compound, symmetry, case, functional, remark, result
CoW2, Fmmm, constrained to the Fe2Co lattice, DFT (PBEsol), -, mean Fermi velocity ⟨v_F⟩ 4.970 10⁵ m/s
AgCuSn, P3m1, -, DFT-LDA, doubtful, mean Fermi velocity ⟨v_F⟩ 9.845 10⁵ m/s
AlGaNSb, R3m, pressurized to 4 GPa, LAK, doubtful, mean Fermi velocity ⟨v_F⟩ 9.871 10⁵ m/s
Hg, P6/mmm, +1.6% uniaxial strain parallel to [0001], PBE+D3, -, mean Fermi velocity ⟨v_F⟩ 9.884 10⁵ m/s
NZr, P63/mmc, -1.5% isotropic strain within the (0001) plane, r2SCAN meta-GGA, doubtful, mean Fermi velocity ⟨v_F⟩ 4.735 10⁵ m/s
BrSbSi, P3m1, constrained to the SiSbI lattice, DFT-LDA, -, mean Fermi velocity ⟨v_F⟩ 3.774 10⁵ m/s
AsBiInSb, R3m, -, DFT (PBEsol), doubtful, mean Fermi velocity ⟨v_F⟩ 9.561 10⁵ m/s
fluorite H2Hf, -, -, DFT (PBEsol), -, mean Fermi velocity ⟨v_F⟩ 2.858 10⁵ m/s
CrMoNi2, P4/mmm, -1.2% isotropic strain within the (001) plane, DFT (PBE), doubtful, mean Fermi velocity ⟨v_F⟩ 2.855 10⁵ m/s; strain energy 3.871 meV per atom; half-trace of the in-plane stress tensor (compression negative) -4.469 GPa
MoN2Zr, P-3m1, +3% isotropic strain within the (11-20) plane, DFT (PBE), doubtful, mean Fermi velocity ⟨v_F⟩ 3.048 10⁵ m/s
CuNi, P-6m2, -, LDA (VWN), -, mean Fermi velocity ⟨v_F⟩ 3.283 10⁵ m/s
L12 Ag3Au, Pm-3m, -, WC, doubtful, mean Fermi velocity ⟨v_F⟩ 10.78 10⁵ m/s
WC-type TeZr, -, +0.75% isotropic strain within the (0001) plane, revPBE, -, mean Fermi velocity ⟨v_F⟩ 2.894 10⁵ m/s
NbSi2Ti, Cmmm, constrained to the HfTiSi2 lattice, r2SCAN meta-GGA, doubtful, mean Fermi velocity ⟨v_F⟩ 4.144 10⁵ m/s
BrNNi2, P3m1, -, PW91, doubtful, mean Fermi velocity ⟨v_F⟩ 2.096 10⁵ m/s
AuIn, Pm-3m, -, DFT (PBEsol), doubtful, mean Fermi velocity ⟨v_F⟩ 10.03 10⁵ m/s
CuO2Pb, P4mm, pressurized to 3 GPa, PBE+U, -, mean Fermi velocity ⟨v_F⟩ 4.087 10⁵ m/s
NNb, P63/mmc, constrained to the HfN lattice, DFT-LDA, doubtful, mean Fermi velocity ⟨v_F⟩ 4.909 10⁵ m/s
BiFSn, P3m1, -, DFT (PBE), doubtful, mean Fermi velocity ⟨v_F⟩ 6.741 10⁵ m/s
Sb, Pm-3m, -, rSCAN, -, mean Fermi velocity ⟨v_F⟩ 16.09 10⁵ m/s
In2Li, P-3m1, -, DFT (PBEsol), -, mean Fermi velocity ⟨v_F⟩ 9.664 10⁵ m/s
CuSb2Si, P4/mmm, pressurized to 4 GPa, DFT (PBEsol), doubtful, mean Fermi velocity ⟨v_F⟩ 10.23 10⁵ m/s
Heusler MnFe2Al, Fm-3m, -, DFT-LDA, not the ground state, mean Fermi velocity ⟨v_F⟩ 1.108 10⁵ m/s; maximum atom-resolved spin moment 1.969 μ_B
Co2GaSn, P4/mmm, pressurized to 3 GPa, DFT (PBE), -, mean Fermi velocity ⟨v_F⟩ 4.772 10⁵ m/s; maximum atom-resolved spin moment 0.715 μ_B